Compound	Case	Theory	Remark	Result
clean amorphous InGaZnO4 surface	Si atom (in H2ISi; bonded to 2 H and I, and to O of the surface) of reacted SiH2I2 (split into H2ISi (on O) and I (on Zn)), at a coverage of 0.86/nm²	PBEsol ΔSCF on r2SCAN+rVV10 geometries	not checked against measurements; one small patch, and a learned potential made the glass; other products may be lower	Si 2p3/2 BE shift relative to gas-phase SiH2I2 (Si bonded to 2 H and 2 I) -0.76 eV
reaction Ru(Cp)* + O* → Ru(cyclo[CCHCHCHCH])* + OH* on Ru(0001)	-	harmonic transition-state theory on optB88-vdW//rev-vdW-DF2	the same calculation in rev-vdW-DF2 missed its lab check on barriers	log10 of the forward rate constant in s⁻¹ at 200 °C, per site at unit coverages -6.9; log10 of the forward rate constant in s⁻¹ at 300 °C, per site at unit coverages -3.6; log10 of the forward rate constant in s⁻¹ at 400 °C, per site at unit coverages -1.3; base-10 logarithm of the per-site reverse rate constant in s⁻¹ at 300 °C and unit coverages 2.9